First-principles data

tetragonal CaFe$_{2}$Si$_{2}$ (I4/mmm, No. 139) by PBE → cell volume per atom 15.4 Å3/atom
orthorhombic BeHF (Cmc2$_{1}$, No. 36) by r²SCAN+rVV10 → cell volume per atom 8.7 Å3/atom